Simulation summary

Q: What does DD-PBE0 on HSE06 geometries give for a defect pair of Be in an interstitial position and a P atom occupying a N lattice site (Be(i)–P(N)) in GaN (charge +1, spin 1/2, about Cs symmetry, nucleus: Ga with 4 N at 1.93 to 2.02 Å, 3.74 Å from the atom with the most spin, mean of 2 alike) (remark: this charge is never the stable one; the isotropic part lacks core polarization)?
A: The isotropic ⁶⁹Ga hyperfine coupling a is 64.9 MHz and the axial ⁶⁹Ga hyperfine coupling b (A∥ = a + 2b) is 2.36 MHz.

Task: estimate the HSE06 result for Be on Ga's site next to Sn on Ga's site in β-Ga2O3 (space group C2/m) (charge +1, spin 1/2, on the Ga site with 4 O at a mean 1.84 Å and the Ga site with 6 O at a mean 2.00 Å, about Cs symmetry, nucleus: Ga with 4 O at 1.83 to 1.88 Å, 4.39 Å from the atom with the most spin) (remark: the isotropic part lacks core polarization).
Answer: isotropic ⁶⁹Ga hyperfine coupling a -2.49 MHz and axial ⁶⁹Ga hyperfine coupling b (A∥ = a + 2b) 0.20 MHz